Calculated properties

silicon diselenide (space group P2₁/c), chromium on the silicon site (site 1 of 2), 1 of 8 replaced
functional: LDA
substitutional energy: 1.35 eV

Ba2ScZrO6 (space group Fm-3m), C substituting for O, 1 in 18
functional: PBEsol
remark: doubtful: the cell isn't fully relaxed
substitutional energy: 3.13 eV

sodium tetraiodoaluminate (space group I-4), gallium on the aluminum site, 1 of 8 replaced
functional: PET-OMat-S+D3(BJ) (machine-learned potential)
substitutional energy: 0.69 eV

ordered KPbAs₀.₅Sb₀.₅ (space group P3m1), germanium on the antimony site, 1 of 4 replaced
functional: revTPSS
remark: doubtful: it includes the strain energy of another functional's geometry
substitutional energy: 0.89 eV

tetragonal SrHfO3 (space group I4/mcm), Mn substituting for Hf, 1 in 6
functional: r2SCAN
remark: doubtful
substitutional energy: 5.30 eV

hexagonal perovskite NaBa₃Ru₂O₉, manganese on the ruthenium site, 1 of 4 replaced
functional: PBEsol
remark: not the ground state
substitutional energy: -2.07 eV

sodium diselenide (space group P6₃/mmc), chlorine on the selenium site, 1 of 16 replaced
functional: r2SCAN+D4
remark: doubtful: it includes the strain energy of another functional's geometry
substitutional energy: -1.05 eV

Ba₂Ag₃GaAl₄ (space group C222), strontium on the barium site, 1 of 6 replaced
functional: r2SCAN
substitutional energy: -0.15 eV

Sc₂Hf₃N₄ (space group P-3m1), tungsten on the hafnium site (3-fold site), 1 of 12 replaced
functional: HSE06
substitutional energy: 1.37 eV

VIr₂Al₈ (space group Immm), germanium on the aluminum site (next to 7 Al, 3 Ir and 1 V), 1 of 32 replaced
functional: SevenNet-l3i5 (machine-learned potential)
substitutional energy: 0.79 eV

Zr₅GaSn₃ (space group P6₃/mcm), tantalum on the zirconium site (8-fold site), 1 of 20 replaced
functional: PBEsol
substitutional energy: 0.94 eV

V₃GaC (space group Cmcm), boron on the carbon site, 1 of 6 replaced
functional: HSE06
substitutional energy: 0.74 eV

Ta2WCN2 (space group P1), O substituting for N (site 2 of 2), 1 in 12
functional: PBEsol
remark: doubtful: it relaxed to a cell whose proportions differ from the given one's by over 8%
substitutional energy: -0.63 eV

RuCd₂C₆N₆ (space group P-31m), selenium on the nitrogen site, 1 of 18 replaced
functional: r2SCAN
substitutional energy: 3.33 eV

CsSiP₂O₇F (space group P2₁), germanium on the phosphorus site (site 2 of 2), 1 of 8 replaced
functional: r2SCAN
substitutional energy: 5.07 eV

Sc₁₂TiIn₃ (space group P4/mmm), aluminum on the indium site (site 1 of 2), 1 of 6 replaced
functional: r2SCAN
substitutional energy: 0.26 eV